DFT results

metathesis reaction VCl4 + Si2H6 → VHCl3 + SiH3SiH2Cl in the gas phase by transition-state theory with Eckart tunneling on ωB97M-V//ωB97X-D3(BJ) (remark: not checked against measurements) -> log10 of the per-collision reaction probability at 100 °C in the high-pressure limit -18.9, log10 of the per-collision reaction probability at 200 °C in the high-pressure limit -15.8, log10 of the per-collision reaction probability at 300 °C in the high-pressure limit -13.9, log10 of the per-collision reaction probability at 400 °C in the high-pressure limit -12.4
a-Al2O3 with F coverage of 7.2 nm⁻², C atom (bonded to 3 C and Pt) of intact adsorbed Pt(MeCp)Me3, coverage 0.90 × 10¹⁴ cm⁻² by PBEsol ΔSCF on r²SCAN+rVV10 geometries (remark: not checked against measurements; one small patch, and a learned potential made the glass; the surface is metastable, as it has a lower form) -> core-level C 1s binding-energy shift (relative to C bonded to 3 C and Pt in gaseous Pt(MeCp)Me3) 0.70 eV
reaction Pt(acac)2(g) + 6 NH3(g) → Pt(s) + 6 HCN(g) + 4 CO(g) + 13 H2(g), acac: acetylacetonate by RPBE//rev-vdW-DF2 (remark: this method missed its lab check, putting depositions too far uphill) -> reaction energy without zero-point or thermal corrections 16.31 eV, Gibbs free energy change at 200 °C for gaseous reactants and products each at 1 bar 2.57 eV, Gibbs free energy change at 300 °C for gaseous reactants and products each at 1 bar 0.38 eV, Gibbs free energy change at 400 °C for gaseous reactants and products each at 1 bar -1.84 eV
A-La2O3, Si_La–Si_La, charge 0, C1 but nearly Cs symmetry, local vibrational mode: the 3rd highest of 6 by r2SCAN meta-GGA -> fraction of the mode's kinetic energy on the defect Si atom that is closer to its nearest O 0.46, fractional contribution to the kinetic energy of the mode from one oxygen atom located 1.66 Å from the defect silicon 0.30, fractional contribution to the kinetic energy of the mode from one oxygen atom located 1.67 Å from the defect silicon 0.19, angle between the c axis and the displacement of the defect Si atom with the shorter nearest-O distance 85 °
Te-site W in free-standing 2H-MoTe2 single layer by rev-vdW-DF2 (remark: a lower bound, as the guest's own compounds aren't counted; not checked against measurements) -> neutral dopant formation energy in Mo-rich conditions with bcc W as the dopant reference 4.28 eV, neutral dopant formation energy in Te-rich conditions with bcc W as the dopant reference 4.55 eV
4H-SiC(000-1) slab whose top C atoms each carry one H, after adsorbing 4.1 HF per nm², reaction HF(g) → HF(surface, split or whole), in-plane supercell area: 0.98 nm2 by RPA@PBEsol//r²SCAN+rVV10 (remark: r2SCAN+rVV10 missed its lab check on metals; a rebuilt layer, which a real surface needn't reach; on the hexagonally stacked one of this polytype's two terraces) -> avg. reaction energy, zero to current coverage -1.05 eV
single F atom inserted into amorphous Ta50C25N25, one structural model, bottleneck (highest saddle) of the easiest percolating pathway, distances to Ta: 2.03, 2.11, 2.18 Å, zero-point energy neglected by PBEsol on rescaled r²SCAN geometries (remark: not checked against measurements; for H in metallic glasses such barriers are mostly above the measured ones; a learned potential made the glass) -> E_a for permeation from F2(g) per atom -0.48 eV, diffusion barrier 2.72 eV
a single Ta adatom on W(110) under 3% of biaxial tension by DFT (PBEsol) (remark: not checked against measurements) -> E_d (hopping, easiest direction) 0.815 eV
AuAl2 [Fm-3m], free-standing 0.47 nm diameter [110] nanowire, 4 atoms per repeat, as Al3Au by r2SCAN meta-GGA (remark: not checked against measurements; partly reconstructed from the ideal cut) -> energy per atom relative to the bulk crystal at 0 K (excess atoms referenced to Al metal) 1.296 eV per atom, 0 K surface excess energy per nominal area with a metallic Al reservoir for off-stoichiometric atoms 1.34 J m⁻²
m-HfO2, La_Hf–Al_Hf, charge -1, spin 1/2, about C1 symmetry, nucleus: Hf with 7 O at 2.06 to 2.21 Å, 3.06 Å from the atom with the most spin by PBEsol on HSE06 geometries (remark: this charge is never the stable one; the isotropic part lacks core polarization) -> isotropic hyperfine coupling constant of ¹⁷⁷Hf -8.52 MHz, axial part (A∥ − A_iso)/2 of the ¹⁷⁷Hf hyperfine tensor -0.36 MHz
α-quartz SiO2(0001) with a silanol number of 9.7 OH/nm² (all geminal), etch step (*O)SiF3 + PF3(g) → *OPF2 + SiF4(g) (PF3 breaking the last Si-O back bond; once the site has reacted with 1 HF), lateral cell size: 1.44 nm² by HSE06-D3(BJ)//r²SCAN+rVV10 -> computed pre-reaction bandgap of the thin slab with surface states 7.45 eV, pre-reaction highest occupied energy level of the slab with respect to vacuum -9.12 eV, slab LUMO energy vs. vacuum before the reaction step -1.66 eV, computed band gap E_g of the thin slab after reaction (surface states included, any gas-phase product removed) 6.96 eV, E_HOMO − E_vac of the slab (after the step, any gaseous product desorbed) -8.23 eV, slab LUMO energy vs. vacuum after reaction, with any gas-phase product removed -1.27 eV
a bilayer of H-MoSeTe (Se-Mo-Te from the bottom) on H-MoSeTe (Te-Mo-Se from the bottom) sliding from AbA BcB to AbA CaC stacking, sites lettered from the bottom, anions in capitals by DFT-LDA (remark: not checked against measurements) -> shear-type domain boundary energy (Frenkel-Kontorova) 1.089 eV/nm, tensile domain-wall energy per unit length in the FK model 1.723 eV/nm, domain wall (DW) width (tensile type, Frenkel-Kontorova estimate) 5.03 nm